First-principles data

Calculations on Hf on Si's site near the interface of SiO2 on Si(001) (model 3) (interface 2, depth 1.7 Å into a-SiO₂, 4 oxygen neighbors) with hybrid DFT (HSE06) (remark: one site in one model; shallow levels aren't counted) yield a charge state stable for all Fermi levels in the Si band gap of 0.00 e.